Calculated properties

Crystal, System, Method, Remark, "Segregation energy from layer 8 to the surface layer, with the site's H released as ½ H2 gas (negative if favorable) [eV]"
hydrogen-terminated Si(111) surface, "neutral N atom on Si's site, surface supercell of 1.15 nm²", RPBE//r2SCAN+rVV10, r2SCAN+rVV10 missed its lab check, -1.30